Computed values

Compound, Space group, System, Method, Remark, Result, expt.
GaMgPd2, No. 123, "neutral Mg-on-Pd antisite defect (Mg_Pd), 32-atom cell, chemical potentials of the pure elements", r²SCAN+rVV10, -, E_f 1.30 eV, -
Mg2Zn2Se3Te, Cm, "(010) surface, 10.4 Å film", hybrid DFT (HSE06), -, EA 3.29 eV, -
Cd5Hg2Se2Te8Zn3, No. 6, -, DFT (r2SCAN), doubtful: it includes the strain energy of another functional's geometry, mixing energy relative to Cd4HgSeTe4 and Zn4HgSeTe4 in the R3m structure 12.05 meV per atom, -
CoSc6Te2, No. 189, "neutral interstitial Co (Co_i), 27-atom cell, chemical potentials of the pure elements", DFT (PBEsol), -, E_f 0.43 eV, -
LaSnSe, I4/mmm, "neutral Sn interstitial, 30-atom cell", HSEsol, -, mean density of states in a window of roughly ±0.4 eV centred on EF 0.197 states/eV per atom, -
NbMoCr2C2, P4mm, "(110) surface, 4.3 Å film", DFT (r2SCAN), -, surface energy 2.03 J/m^2, -
N5TiZr4, No. 87, "(1 1 0)-oriented surface, 5.0 Å thick", DFT (r2SCAN), -, work function φ 2.58 eV, -
magnetite (Fe3O4), Fd-3m, -, HSE12, -, largest atomic spin magnetic moment 4.084 μB, "ordered moment 3.82 μB (single crystal, for Fe, 298 K, A (tetrahedral) site, 1.2% Ti, room temperature uncertain)"
In2Pt, No. 140, "(1 0 1)-oriented surface, 8.5 Å thick", DFT (r2SCAN), -, surface energy 0.80 J/m^2, -
Cu2S2SeSi, No. 44, -, PET-MAD-S 1.6 (machine-learned potential), -, frequency of the lowest Γ-point optical mode (negative values denote imaginary frequencies) 69.90 1/cm, -
HfTa2TiO8, Cm, "F substituting for O (site 4 of 8), 1 in 24", DFT (PBEsol), -, mean density of states in a window of roughly ±0.4 eV centred on EF 0.196 states/eV per atom, -
Ba2ZnIn, Fm-3m, "(110) surface, 11.6 Å film", DFT (r2SCAN), -, average nearest-neighbor distance 3.431 Å; distance between the top and bottom atomic planes of the slab 9.074 Å; shortest interatomic distance 3.385 Å, -
InMg2Rh4Ti, No. 123, "neutral Rh vacancy defect (Vac_Rh), 32 atoms per supercell", hybrid DFT (HSE06), -, mean density of states in a window of roughly ±0.4 eV centred on EF 0.215 states/eV per atom, -
AlInS2Te, No. 8, -, r²SCAN+D3(BJ), -, harmonic mean of the directional hole effective masses 0.521 m₀; arithmetic mean of the Voigt and Reuss shear moduli 17.47 GPa; polycrystalline Young's modulus (Hill) 44.67 GPa; mixing energy relative to InAlS3 and InAlTe3 in the Cmc21 structure 56.19 meV per atom; VRH Poisson's ratio 0.278, -
LiMg3Pd18W2, No. 107, -, MACE-MPA-0 (machine-learned potential), -, V/N 15.5 Å^3/atom, -
CaLaSe2, I41/amd, "neutral Ca vacancy, 32-atom cell, from the pure elements", DFT (r2SCAN), -, E_f 1.85 eV, -
La3ScSe8Y3, No. 166, "neutral La vacancy defect (Vac_La), 30-atom cell, chemical potentials of the pure elements", BEEF-vdW, doubtful: it includes the strain energy of another functional's geometry, E_f 1.36 eV, -
BaO8TiV2, No. 164, "substitutional Br impurity at the O site (Br_O) (1-fold site), 1 of 24 replaced", r²SCAN+D3(BJ)-ATM, -, energy of substitution 1.89 eV, -
Ba10Bi4O3, No. 139, "substitutional In impurity at the Bi site (In_Bi) (9-fold site), 1 of 8 replaced", SevenNet-0 (machine-learned potential), -, energy of substitution 1.62 eV, -
S3SeSnTa, No. 156, "substitutional Cl impurity at the S site (Cl_S) (site 2 of 3), 1 of 12 replaced", DFT (LDA), doubtful: it includes the strain energy of another functional's geometry, energy of substitution -0.15 eV, -
V2W7, P-3m1, "(10-10) surface, 3.8 Å film", hybrid DFT (HSE06), -, calculated band gap 0.00 eV, -
BeHgTe4Zn2, No. 82, "substitutional Cd impurity at the Zn site (Cd_Zn) (site 2 of 2), 1 of 10 replaced", DFT (r2SCAN), -, energy of substitution -0.02 eV, -
BiInMg14, No. 123, "neutral Bi-on-Mg antisite defect (Bi_Mg) (site 3 of 5), 32-atom cell, chemical potentials of the pure elements", hybrid DFT (HSE06), doubtful: it includes the strain energy of another functional's geometry, E_f 0.24 eV, -
ZrTiPt2Si2, Pmc21, "(010) surface, 7.4 Å film", r²SCAN+SOC, -, mean density of states in a window of roughly ±0.2 eV centred on EF 0.787 states/eV per atom, -